Computed values

Within r2SCAN meta-GGA, the gadolinium nickel aluminum sulfide Gd3NiAlS7 (P63) (at 600 K) is found to have a lattice thermal conductivity within one 100 nm grain (a) of 0.73 W/(m K), a lattice thermal conductivity within one 100 nm grain (b) of 0.73 W/(m K) and a lattice thermal conductivity within one 100 nm grain (c) of 1.1 W/(m K).

Within r2SCAN meta-GGA, KSi2N3 (Cmc21) (at 600 K) is found to have a lattice thermal conductivity within one 100 nm grain (a) of 12 W/(m K), a lattice thermal conductivity within one 100 nm grain (b) of 11 W/(m K) and a lattice thermal conductivity within one 100 nm grain (c) of 13 W/(m K).

Within r2SCAN meta-GGA, Mg4NF5 (C2/m) (at 300 K) is found to have a lattice thermal conductivity within one 100 nm grain (a) of 1.9 W/(m K), a lattice thermal conductivity within one 100 nm grain (b) of 4.0 W/(m K) and a lattice thermal conductivity within one 100 nm grain (c) of 1.5 W/(m K).

Within r²SCAN+U, the gallium tin molybdenum oxide GaSnMoO6 (P42nm) (at 300 K) is found to have a lattice thermal conductivity within one 100 nm grain (a) of 8.6 W/(m K), a lattice thermal conductivity within one 100 nm grain (b) of 8.6 W/(m K) and a lattice thermal conductivity within one 100 nm grain (c) of 9.2 W/(m K).

Nb2Li16ON8 (R-3) (at 600 K) was studied in r2SCAN meta-GGA, where its lattice thermal conductivity within one 100 nm grain (a) equals 2.8 W/(m K), its lattice thermal conductivity within one 100 nm grain (b) equals 2.8 W/(m K) and its lattice thermal conductivity within one 100 nm grain (c) equals 2.8 W/(m K).

Within r2SCAN meta-GGA, the scandium niobium oxide ScNbO4 (Pnc2) (at 600 K) is found to have a lattice thermal conductivity within one 100 nm grain (a) of 3.7 W/(m K), a lattice thermal conductivity within one 100 nm grain (b) of 3.5 W/(m K) and a lattice thermal conductivity within one 100 nm grain (c) of 2.8 W/(m K).

the barium nickel oxide Ba4NiO6 (R-3c) (at 300 K) was studied in r²SCAN+U, where its lattice thermal conductivity within one 100 nm grain (a) equals 2.0 W/(m K), its lattice thermal conductivity within one 100 nm grain (b) equals 2.0 W/(m K) and its lattice thermal conductivity within one 100 nm grain (c) equals 2.5 W/(m K).

Within r²SCAN+rVV10, BaSrCa2Sb2O (I4mm) (at 300 K) is found to have a lattice thermal conductivity within one 100 nm grain (a) of 3.5 W/(m K), a lattice thermal conductivity within one 100 nm grain (b) of 3.5 W/(m K) and a lattice thermal conductivity within one 100 nm grain (c) of 0.94 W/(m K).

Within r²SCAN+rVV10, SnAg2SiTe4 (Fmm2) (at 300 K) is found to have a lattice thermal conductivity within one 100 nm grain (a) of 0.45 W/(m K), a lattice thermal conductivity within one 100 nm grain (b) of 0.64 W/(m K) and a lattice thermal conductivity within one 100 nm grain (c) of 0.28 W/(m K).

Within r²SCAN+U, the strontium cobalt oxide Sr6Co5O15 (C2) (at 300 K) is found to have a lattice thermal conductivity within one 100 nm grain (a) of 3.5 W/(m K), a lattice thermal conductivity within one 100 nm grain (b) of 1.2 W/(m K) and a lattice thermal conductivity within one 100 nm grain (c) of 2.5 W/(m K).

Within r2SCAN meta-GGA, stillwellite-type BaBPO5 (at 600 K) is found to have a lattice thermal conductivity within one 100 nm grain (a) of 0.85 W/(m K), a lattice thermal conductivity within one 100 nm grain (b) of 0.85 W/(m K) and a lattice thermal conductivity within one 100 nm grain (c) of 2.8 W/(m K).

the niobium oxide NbO2 (P-1) (at 300 K) was studied in r2SCAN meta-GGA (remark: metallic, and in good metals electrons carry most of the heat; the lattice part leaves out scattering by electrons, so may be too high), where its lattice thermal conductivity within one 100 nm grain (a) equals 5.1 W/(m K), its lattice thermal conductivity within one 100 nm grain (b) equals 5.5 W/(m K) and its lattice thermal conductivity within one 100 nm grain (c) equals 5.8 W/(m K).